DFT results

We ran DFT (r2SCAN) on Mg,Nb-codoped polar orthorhombic HfO2 (Pca2₁) with 6.25% Mg and 12.5% Nb on the cation sites (zero external stress, random alloy modelled by one Hf26Nb4Mg2O64 SQS) (remark: not checked against measurements) and found that its direction-averaged optical permittivity is 4.86.
We ran one-shot HSE06 on r2SCAN+rVV10 orbitals and geometries on the 12-cation-layer free-standing (010) slab of C2/m θ-Al2O3 (orientation given in the axes of a 11.8 × 2.9 × 5.6 Å cell, both faces clean) (remark: not checked against measurements; the k-mesh can miss a band edge) and found that its electron affinity (EA) based on the bulk conduction band edge, averaged over the top and bottom surfaces is 2.77 eV.